DFT results

With PBEsol+D3, we obtain for InAl₃P₂As₂ in Pmm2, No. 25 (-1.6% [100] uniaxial strain) a CBM effective mass of 0.32 m₀.
Calculations on Mn₂Fe₃ in Fmmm, No. 69 with GGA-PBEsol yield an enthalpy of formation of 0.07 eV per atom.
With GGA-PBEsol, we obtain for PbNbO₃ in Pm3̄m, No. 221 ((001) biaxial strain, ε = -3.6%) a DOS within ~0.2 eV of EF of 0.372 states/eV per atom, an E_strain of 45.56 meV per atom and a mean in-plane stress (negative in compression) of -16.76 GPa.
With PET-OMAD-S (machine-learned potential), we obtain for InGa₂SbAs₂ in P3m1, No. 156 an enthalpy of formation of -0.19 eV per atom.